compound, space group, method, remark, energy of formation [eV/atom]
Y2RhAgAl4, No. 38, AM05, -, -0.61
LiCu2VS3Se, No. 8, r2SCAN, -, -0.88
Pt3Pd3GeSi2, No. 189, PBEsol, -, -0.67
ReAlSi, No. 129, PET-OMAD-S (machine-learned potential), -, -0.51
TaWMo2Si8, No. 47, PET-OMat-S (machine-learned potential), -, -0.43
AlAsS4, I-4, LDA, doubtful: it relaxed to a cell whose proportions differ from the given one's by over 8%, -0.51
Ga2GeTe4, No. 12, AM05, doubtful: it includes the strain energy of another functional's geometry, -0.13
CaBi2O4, No. 166, rVV10, -, -1.83